Computed values

formula  space group  system  theory  result
orthorhombic Mn2FePt3  Cmmm, no. 65  -  LDA  formation enthalpy -0.12 eV per atom
cubic MoCo  Pm-3m, no. 221  -  EAM (force field)  volume per atom 13.7 A^3/atom
wurtzite ZnS  P63mc  +2% biaxial strain in the (0001) plane, other dimensions held  PBE  E_strain 7.331 meV per atom; mean in-plane stress σ∥ (positive = tensile) 3.027 GPa
tetragonal CaZnO2  I4_1/amd, no. 141  -  GW (G0W0@PBEsol)  calculated lowest direct band-gap energy E_dir 4.613 eV